1. reduced-density amorphous InGaZnO$_{4}$ (ρ = 4.75 g cm⁻³), Zn atom (bonded to 4 O; 3.47 Å from the defect) at interstitial H (charge -1; as H on metal; nearest metals Zn at 1.7 Å, In at 1.9 Å, In at 3.4 Å, Zn at 3.5 Å and Ga at 3.5 Å): LAK on r2SCAN geometries (remark: such values missed their lab check; a learned potential made the glass; usually not the lowest form at this charge; includes a lasting rearrangement of the glass) C_Q (e²qQ/h) of ⁶⁷Zn 18.4 MHz